{"compound": "tetragonal TiBa₃Se₅", "space_group": "I4/mcm, No. 140", "system": "lattice fixed to that of Ba₃SiSe₅", "method": "DFT (r2SCAN)", "remark": "without LO-TO splitting", "maximum zone-center phonon frequency (no LO-TO splitting) [cm⁻¹]": 378}